Simulation summary

Compound & System & Functional & Remark & ¹⁷O quadrupole coupling constant (C_Q) [MHz] & Asymmetry parameter of the nuclear quadrupole interaction \\
\hline
amorphous InGaZnO4 of low density (5.24 g/cm³) & O atom (bonded to 2 Ga and 1 Zn; 3.30 Å from the defect) at interstitial H (charge -1; as a hydroxyl; nearest metals In at 2.6 Å, Zn at 2.6 Å, Ga at 3.0 Å, Ga at 3.0 Å and Ga at 3.1 Å) & r2SCAN meta-GGA & such values missed their lab check; a learned potential made the glass; metals trap two of the electrons, and in HSE06 such forms are almost never as stable as charge +1; the sign means little, as η is near 1 & 3.97 & 0.95 \\